When CsAlTe₃ (P2₁/c) is calculated with r2SCAN, the bulk modulus is 10 GPa.
We ran r2SCAN+rVV10 on LaMgPdSi₂ (P4/nmm) and found that its bulk modulus is 93 GPa.
We ran r2SCAN on Hf₃Zr₂N₄ (C2/m) and found that its bulk modulus is 228 GPa.
We ran r2SCAN on iridium diboride (IrB₂) (Pmmn) and found that its bulk modulus is 290 GPa.
When PdCu₇ (Fm3̄m) is calculated with r2SCAN, the bulk modulus is 166 GPa.
We ran r2SCAN on PdSnSe (P2₁3) and found that its bulk modulus is 96 GPa.
We ran r2SCAN on MnPt₅Ge (P4/mmm) and found that its bulk modulus is 211 GPa.
When Ca₃Ge₄ (P6₃/m) is calculated with r2SCAN, the bulk modulus is 53 GPa.